First-principles data

Calculations on As on N's site next to Be on Ga's site in wurtzite GaN [P63mc] (charge +1, Cs symmetry, local vibrational mode: the highest of 7) with r²SCAN (remark: the structure may be metastable in r2SCAN; the structure changed as it relaxed; may lie within the host's longitudinal optical band) yield a kinetic energy distribution (KED) fraction for the Be atom in the defect of 0.47, a proportion of the vibrational mode's kinetic energy carried by an N neighbour 1.70 Å away from the Be of the defect (greater share of 2 such neighbours) of 0.18, a mode kinetic energy fraction on N at 1.70 Å from the defect Be atom (lower value of 2 such neighbors) of 0.12, a fraction of the mode's kinetic energy on one N atom 1.71 Å from the defect Be atom of 0.03 and a vibration angle of the defect's Be atom with respect to the c-axis of 38 deg.
With r²SCAN, we obtain for N on P's site next to a vacancy of P in zinc-blende InP [F-43m] (charge +1, C1 symmetry, local vibrational mode: the highest of 3, mainly a stretch of In-N) (remark: the structure may be metastable in r2SCAN) a kinetic energy distribution (KED) fraction for the N atom in the defect of 0.94, a fraction of the mode's kinetic energy on one In atom 2.17 Å from the defect N atom of 0.04 and a vibration angle of the defect's N atom from a ⟨111⟩ direction of 22 deg.
Calculations on the complex formed by a C-on-As substitution and an As vacancy in AlAs (aluminium arsenide) (charge 0, Cs symmetry, local vibrational mode: the 6th highest of 11 found about its light atoms, mostly of atoms other than the defect's C, in a phonon gap) with r²SCAN (remark: the defect has a further local mode, which wasn't calculated) yield a fractional contribution to the mode kinetic energy from an Al atom in the neighbourhood of the defect of 0.33, a KE(Al)/KE(mode) for Al at 2.04 Å from defect C (maximum over 3 such atoms) of 0.17, a fraction of the mode's kinetic energy on an Al atom 2.04 Å from the defect's C (2nd largest fraction among 3 such atoms) of 0.12 and a fractional contribution to the mode's kinetic energy from the 3rd largest contributor of 3 aluminum atoms 2.04 Å from the defect's carbon of 0.03.